DFT results

Ba2LaInTe4 (#10) was studied in r²SCAN+rVV10, where its ΔEf equals -1.62 eV atom⁻¹.
Within DFT (r2SCAN), Cs2RbCo(CN)6 (#14) is found to have a ΔEf of -0.25 eV atom⁻¹.
BaGdSi4N7 (#186) was studied in DFT (r2SCAN), where its conduction-band effective mass equals 0.52 m₀.
TiCrRhZn (#216) was studied in DFT (r2SCAN), where its imaginary part of the interband dielectric function at 0.5 eV equals 31, its imaginary part of the interband dielectric function at 0.75 eV equals 23, its imaginary part of the interband dielectric function at 1 eV equals 19, its imaginary part of the interband dielectric function at 1.25 eV equals 32, its imaginary part of the interband dielectric function at 1.5 eV equals 40 and its imaginary part of the interband dielectric function at 2 eV equals 26.